Computed values

## reactant complex of the gas-phase reaction HfCpCl3 + SiF(OSiH3)3 → HfCl3F + Si(OSiH3)3(cyclo[CHCHCHCHCH]), singlet; second reactant: a molecular model of a fluoride; surface modeled: silica
ωB97X-D3(BJ) results
S − ΣS(free reactants) at 298 K, 1 bar: -191.6 J/(mol K)
Hirshfeld charge of the first reactant fragment: 0.07 e

## rutile TiO2 with 1 Lu for Ti and 1 Ta for Ti in 8 formula units, lowest arrangement found, stress-free, space group Cm, the ideal rutile cell's axes a ≤ b
DFT (LDA) results
remark: the same calculation in r2SCAN+rVV10 missed its lab check; the cell is polar, so this may be a frozen ferroelectric's response; undoped rutile TiO2 comes out much too soft
soft-mode wavenumber along a: 42 cm⁻¹
soft-mode frequency along the b axis: 42 cm⁻¹
soft phonon frequency for polarization along c: 89 cm⁻¹
fraction of the a-axis ionic permittivity due to the soft mode: 0.16
fraction of the b-axis ionic permittivity due to the soft mode: 0.16
relative weight of the soft mode in the phonon part of the permittivity (E ∥ c): 0.33

## the reaction CO2* → CO* + O* on Mo(110) precovered with 10.7 O per nm², 1.12 nm² cell
optB88-vdW//rev-vdW-DF2 results
remark: the same calculation in rev-vdW-DF2 missed its lab check on clean surfaces' barriers; the layer has a lower arrangement that the search missed
reaction barrier measured from the adsorbed reactant: 0.13 eV
reverse activation barrier from the separately adsorbed products: 2.02 eV
transition-state destabilisation relative to the clean surface, both energies referenced to the gas (positive = less stable): 1.11 eV

## hydrogenated amorphous silicon nitride (SiN:H) with 20% H (modelled as Si44N62H26), reaction Si-N + H2S → Si-SH + H-N of one molecule with one Si-N bond, at one 1.79 Å bond picked for a low transition state, for a low product and as typical, with the attacked Si bonded to 1 H and 3 N, and the leaving N to 1 H and 2 Si at angles of 109° and 136° to the bond
rev-vdW-DF2 on r²SCAN+rVV10 geometries results
remark: the same calculation in r2SCAN+rVV10 missed its lab check on reaction energies; the glass is a bond-switching model; includes a lasting rearrangement of the glass
energy change on reaction, starting from the free gas and the gas-free glass (negative when favoured): -0.83 eV

## Σ3 [1-10]((77-5)/(-1 -1 11)) asymmetric tilt GB of fcc Rh
DFT (r2SCAN) results
radius of the largest interstitial hole, to the nearest nucleus: 2.05 Å

## amorphous Si2N2O slab bearing NH2 (1.7 nm⁻²), OH (3.4 nm⁻²) and NH (3.4 nm⁻²), MoCl5 adsorbed on a full inhibitor layer of (dimethylamino)trimethylsilane (bound by SiMe3(NMe2) + H* → SiC3H9* + C2H7N; 2.5 per nm²), less one molecule per cell,, 1.18 nm² cell
transition-state theory on r²SCAN+rVV10 results
remark: not checked against measurements; one patch of a glass that a learned potential made; the slab has a lower form; with estimated vibrations
Arrhenius parameter E_a of molecular desorption at 400 °C: 0.58 eV
log10 of the attempt frequency for molecular desorption in s⁻¹ at 400 °C: 16.5
lg(k_des/s⁻¹), molecular desorption, T = 250 °C: 10.9
lg(k_des/s⁻¹), molecular desorption, T = 400 °C: 12.2
lg(k_des/s⁻¹), molecular desorption, T = 550 °C: 13.0

## bilayer of a-ZrO2 on top of a-Al2O3, Zr atom (bonded to 6 O at 2.00 to 2.73 Å; 2.0 Å from the defect's centre; 0.5 Å into the amorphous ZrO2 from the interface) at an O vacancy (charge 0; 0.6 Å into the amorphous ZrO2 from the interface) in a stack
PBEsol ΔSCF on HSE06 geometries results
remark: atoms' shifts narrowly missed their lab check; one small model of the interface
Zr 3d core-level shift relative to the same atom in the defect-free structure: -0.76 eV
initial-state part of the defect-induced Zr 3d BE shift (same atom, with vs. without the defect): -0.30 eV
final-state component of the Zr 3d CLS vs. the same atom in the defect-free cell: -0.46 eV

## reaction Ir(EtCp)(cod)* → Ir(EtCp)* + cod* on Ir(211), cod: 1,5-cyclooctadiene
RPBE//rev-vdW-DF2 results
remark: this method puts whole depositions too far uphill
energy of reaction with all species adsorbed separately: -2.35 eV